Simulation summary

HSE06+D3 gives cadmium(II) telluride (Pbam) a magnetic moment of 0.0 μB/atom.

DFT-r2SCAN gives CoGaGe2 (Cmcm) a magnetic moment of 0.0 μB/atom.

vdW-DF3-opt2 predicts that MnTa7Nb8S8 (P4mm) (remark: the magnetic order is undecided) has a magnetic moment of 0.1 μB/atom.

r2SCAN+rVV10 gives CuGaMoO5 (P-1) a magnetic moment of 0.0 μB/atom.